crystal & symmetry & case & theory & first-shell H bond distance (max.) [Å] \\
\hline
C$_4$H$_{10}$Cl$_2$N$_6$O$_4$Zn & No. 14 & P = 4 GPa & r²SCAN & 1.023 \\